{"formula": "amorphous indium gallium tin zinc oxide (In₀.₄₂Ga₀.₂₅Sn₀.₂₁Zn₀.₁₂O₁.₅₄₅)", "xc": "r²SCAN", "remark": "a learned potential made the glass", "static dielectric constant": 14.0}
{"formula": "amorphous Se-Ge-Sb (21 at.% Ge and 6 at.% Sb, balance Se)", "xc": "r²SCAN", "remark": "a learned potential made the glass", "static dielectric constant": 9.75}
{"formula": "amorphous Zr₂₄.₇Hf₉.₈Lu₄.₇O₃₀.₄N₃₀.₄", "xc": "r²SCAN", "remark": "a learned potential made the glass", "static dielectric constant": 28.1}
{"formula": "amorphous aluminum tellurium oxide (Al₀.₄₃Te₀.₅₇O₁.₇₈₅)", "xc": "r²SCAN", "remark": "a learned potential made the glass", "static dielectric constant": 13.0}